Computed values

According to HSE06, an Al vacancy near the interface of Al$_{0.5}$Ga$_{0.5}$N strained in-plane to the GaN(0001) lattice (1.6 Å into the Al0.5Ga0.5N from interface 1, the Ga face, (0001), of GaN against Al0.5Ga0.5N, at a site bonded to 4 N) (remark: one site in one model; this method missed its lab check) has a (0/-1) charge transition level above the VBM of GaN of 1.36 eV, an E$_{CBM}$(GaN) − ε(0/-1) of 1.85 eV, a (0/-1) charge transition level above the VBM of Al$_{0.5}$Ga$_{0.5}$N of 1.68 eV, an E$_{CBM}$(Al$_{0.5}$Ga$_{0.5}$N) − ε(0/-1) of 2.46 eV, a (-1/-2) charge transition level above the VBM of GaN of 1.75 eV and an E$_{CBM}$(GaN) − ε(-1/-2) of 1.46 eV.

According to r²SCAN, a V_O–H complex near the SiO$_{2}$/polar GaN interface (1.2 Å into the amorphous SiO2 from interface 1, the Ga face, (0001), of GaN against SiO2) (remark: one site in one model; one charge is only metastable; includes a wider rearrangement of the stack; the same calculation in HSE06 missed its lab check) has a (+1/0) charge transition level above the VBM of GaN of 2.39 eV.